The complex formed by Al-site C and O-site F in alpha-aluminum oxide (defect charge of 0) was studied in r2SCAN meta-GGA (remark: such values missed their lab check), where its O 1s binding energy shift relative to defect-free bulk in the initial-state approximation (single atom 1.5 Å from the defect centre) equals 1.30 eV, its O 1s binding energy shift relative to defect-free bulk in the initial-state approximation (single atom 1.6 Å from the defect centre) equals 1.27 eV, its O 1s binding energy shift relative to defect-free bulk in the initial-state approximation (single atom 2.2 Å from the defect centre) equals 1.22 eV, its O 1s binding energy shift relative to defect-free bulk in the initial-state approximation (single atom 2.3 Å from the defect centre) equals -1.11 eV, its O 1s binding energy shift relative to defect-free bulk in the initial-state approximation (single atom 2.4 Å from the defect centre) equals -1.10 eV and its O 1s binding energy shift relative to defect-free bulk in the initial-state approximation (single atom 3.3 Å from the defect centre) equals -0.03 eV.
The complex formed by O-site C and the H interstitial in baddeleyite-type hafnia (charge state +3, at the O site coordinated by 3 Hf at 2.04–2.14 Å) was studied in r2SCAN meta-GGA (remark: such values missed their lab check), where its initial-state O 1s core-level binding-energy shift relative to the perfect crystal (single atom 1.9 Å from the defect center, lower value of the 2 inequivalent sites at that distance) equals 2.36 eV, its O 1s BE(defective) − BE(pristine), initial state only, single atom, higher-valued of 2 kinds of site at 1.9 Å from the defect centre equals 2.67 eV, its O 1s binding energy shift relative to defect-free bulk in the initial-state approximation (single atom 2.4 Å from the defect centre) equals 0.81 eV, its O 1s binding energy shift relative to defect-free bulk in the initial-state approximation (single atom 2.5 Å from the defect centre) equals 0.57 eV, its O 1s binding energy shift relative to defect-free bulk in the initial-state approximation (single atom 2.8 Å from the defect centre) equals 0.46 eV and its average change in oxygen 1s binding energy from its perfect-crystal value for 2 atoms 2.9 Å from the defect center (initial-state approximation) equals 0.62 eV.
Within r2SCAN meta-GGA, the complex formed by Si-site Ge and Si-site Sn in low quartz (silica) (defect charge of 0) (remark: such values missed their lab check) is found to have an O 1s binding energy shift relative to defect-free bulk in the initial-state approximation (single atom 0.8 Å from the defect centre) of 0.33 eV, an O 1s binding energy shift relative to defect-free bulk in the initial-state approximation (single atom 2.3 Å from the defect centre) of 0.29 eV, an O 1s binding energy shift relative to defect-free bulk in the initial-state approximation (single atom 2.5 Å from the defect centre) of 0.05 eV, an O 1s binding energy shift relative to defect-free bulk in the initial-state approximation (single atom 2.8 Å from the defect centre) of 0.20 eV, an initial-state O 1s core-level binding-energy shift relative to the perfect crystal (single atom 3.0 Å from the defect center, lower value of the 2 inequivalent sites at that distance) of 0.01 eV and an O 1s BE(defective) − BE(pristine), initial state only, single atom, higher-valued of 2 kinds of site at 3.0 Å from the defect centre of 0.22 eV.
The complex formed by O-site F and O-site N in rutile tin dioxide in P4_2/mnm, tetragonal (defect charge of 0) was studied in r2SCAN meta-GGA (remark: such values missed their lab check), where its average change in oxygen 1s binding energy from its perfect-crystal value for 4 atoms 2.6 Å from the defect center (initial-state approximation) equals -0.05 eV, its average change in oxygen 1s binding energy from its perfect-crystal value for 4 atoms 3.9 Å from the defect center (initial-state approximation) equals 0.16 eV, its average change in oxygen 1s binding energy from its perfect-crystal value for 3 atoms 4.0 Å from the defect center (initial-state approximation) equals -0.14 eV and its O 1s binding energy shift relative to defect-free bulk in the initial-state approximation (single atom 5.4 Å from the defect centre) equals 0.18 eV.
Within r2SCAN meta-GGA, the complex formed by Zr-site Al and the H interstitial in monoclinic HZO in Pc, monoclinic (polar orthorhombic phase, alternating Hf/Zr (001) layers, charge state 0) (remark: such values missed their lab check) is found to have an O 1s binding energy shift relative to defect-free bulk in the initial-state approximation (single atom 1.1 Å from the defect centre) of 1.07 eV, an O 1s binding energy shift relative to defect-free bulk in the initial-state approximation (single atom 2.0 Å from the defect centre) of -0.32 eV, an O 1s binding energy shift relative to defect-free bulk in the initial-state approximation (single atom 2.2 Å from the defect centre) of -0.46 eV, an O 1s binding energy shift relative to defect-free bulk in the initial-state approximation (single atom 2.3 Å from the defect centre) of -0.37 eV, an O 1s binding energy shift relative to defect-free bulk in the initial-state approximation (single atom 2.4 Å from the defect centre) of -0.22 eV and an O 1s binding energy shift relative to defect-free bulk in the initial-state approximation (single atom 2.5 Å from the defect centre) of -0.19 eV.
Within r2SCAN meta-GGA, the complex formed by Zn-site In and Zn-site Sn in wurtzite zinc oxide (defect charge of +1) (remark: such values missed their lab check) is found to have an O 1s binding energy shift relative to defect-free bulk in the initial-state approximation (single atom 1.6 Å from the defect centre) of 0.67 eV, an average change in oxygen 1s binding energy from its perfect-crystal value for 2 atoms 2.6 Å from the defect center (initial-state approximation) of 0.74 eV, an average change in oxygen 1s binding energy from its perfect-crystal value for 2 atoms 2.8 Å from the defect center (initial-state approximation) of 0.74 eV, an initial-state O 1s core-level binding-energy shift relative to the perfect crystal (single atom 3.4 Å from the defect center, lower value of the 2 inequivalent sites at that distance) of 0.74 eV, an O 1s BE(defective) − BE(pristine), initial state only, single atom, higher-valued of 2 kinds of site at 3.4 Å from the defect centre of 1.08 eV and an O 1s binding energy shift relative to defect-free bulk in the initial-state approximation (single atom 3.6 Å from the defect centre) of 0.45 eV.
Within r2SCAN meta-GGA, N on O's site in cubic Sc2O3 in Ia-3 (charge -1) (remark: such values missed their lab check) is found to have an average change in oxygen 1s binding energy from its perfect-crystal value for 4 atoms 2.8 Å from the defect center (initial-state approximation) of -0.32 eV, an O 1s binding energy shift relative to defect-free bulk in the initial-state approximation (single atom 2.9 Å from the defect centre) of -0.32 eV, an average change in oxygen 1s binding energy from its perfect-crystal value for 2 atoms 3.2 Å from the defect center (initial-state approximation) of -0.27 eV, an average change in oxygen 1s binding energy from its perfect-crystal value for 2 atoms 3.3 Å from the defect center (initial-state approximation) of -0.28 eV, an average change in oxygen 1s binding energy from its perfect-crystal value for 2 atoms 3.4 Å from the defect center (initial-state approximation) of -0.26 eV and an O 1s binding energy shift relative to defect-free bulk in the initial-state approximation (single atom 4.3 Å from the defect centre) of -0.32 eV.
Within r2SCAN meta-GGA, Zr-site In in monoclinic zirconium dioxide in P2_1/c, monoclinic (defect charge of -1) (remark: such values missed their lab check) is found to have an O 1s binding energy shift relative to defect-free bulk in the initial-state approximation (single atom 3.6 Å from the defect centre) of -0.17 eV.
Within r2SCAN meta-GGA, a Zn-on-Ga antisite in monoclinic IGZO in P2/m, monoclinic (net charge -1, row-wise ordering of Ga and Zn atoms) (remark: such values missed their lab check) is found to have an initial-state ΔEB(O 1s) w.r.t. perfect crystal (avg. of 3 atoms at r = 2.0 Å from defect center, lower-valued of 2 site types at this r) of -0.73 eV, an O 1s BE(defective) − BE(pristine), initial state only, single atom, higher-valued of 2 kinds of site at 2.0 Å from the defect centre of -0.59 eV and an O 1s binding energy shift relative to defect-free bulk in the initial-state approximation (single atom 2.3 Å from the defect centre) of -0.86 eV.
Within r2SCAN meta-GGA, the complex formed by O-site F and O-site N in bixbyite indium(III) oxide in Ia-3, cubic (defect charge of 0) (remark: such values missed their lab check) is found to have an initial-state O 1s core-level binding-energy shift relative to the perfect crystal (single atom 2.8 Å from the defect center, lower value of the 2 inequivalent sites at that distance) of -0.21 eV, an O 1s BE(defective) − BE(pristine), initial state only, single atom, higher-valued of 2 kinds of site at 2.8 Å from the defect centre of 0.20 eV, an O 1s binding energy shift relative to defect-free bulk in the initial-state approximation (single atom 3.0 Å from the defect centre) of -0.28 eV, an O 1s EB(defective) − EB(pristine), initial state only, single atom, 3rd highest value of 3 kinds of site at 3.2 Å from the defect centre of -0.20 eV, an O 1s BE shift vs. defect-free bulk in the initial-state approximation (single atom 3.2 Å from the defect centre, 2nd highest in value of 3 environments at this distance) of 0.11 eV and an initial-state O 1s ΔBE referenced to the defect-free host (1 atom, distance to defect center 3.2 Å, algebraic maximum over 3 nonequivalent sites at that distance) of 0.22 eV.
Within r2SCAN meta-GGA, the complex formed by O-site C and a native Ga interstitial in monoclinic gallium(III) oxide (net charge +1, Ga and O sites with Ga–O bond lengths of 1.84–1.87 Å (×4) and 1.84–1.94 Å (×3) respectively) (remark: such values missed their lab check) is found to have an average change in oxygen 1s binding energy from its perfect-crystal value for 2 atoms 4.6 Å from the defect center (initial-state approximation) of 0.60 eV and an O 1s binding energy shift relative to defect-free bulk in the initial-state approximation (single atom 5.1 Å from the defect centre) of 0.57 eV.
Within r2SCAN meta-GGA, the complex formed by Ge-site As and a vacancy on the Ge sublattice in rutile germania in P4_2/mnm, tetragonal (defect charge of -3) (remark: such values missed their lab check) is found to have an average change in oxygen 1s binding energy from its perfect-crystal value for 2 atoms 1.3 Å from the defect center (initial-state approximation) of -1.92 eV, an initial-state ΔEB(O 1s) w.r.t. perfect crystal (avg. of 2 atoms at r = 2.4 Å from defect center, lower-valued of 2 site types at this r) of -2.40 eV, an initial-state O 1s core-level binding energy shift relative to the pristine crystal, averaged over 2 atoms at 2.4 Å from the defect center (higher value of 2 inequivalent site types at that distance) of -0.55 eV, an average change in germanium 2p binding energy from its perfect-crystal value for 2 atoms 3.1 Å from the defect center (initial-state approximation) of -0.90 eV, an initial-state ΔEB(O 1s) w.r.t. perfect crystal (avg. of 2 atoms at r = 3.1 Å from defect center, lower-valued of 2 site types at this r) of -2.84 eV and an initial-state O 1s core-level binding energy shift relative to the pristine crystal, averaged over 2 atoms at 3.1 Å from the defect center (higher value of 2 inequivalent site types at that distance) of -0.50 eV.